crystal, symmetry, method, remark, total magnetic moment per atom [μB per atom]
strontium silver oxide (Sr2Ag2O5), P42/m, r2SCAN, the magnetic order is undecided, 0.05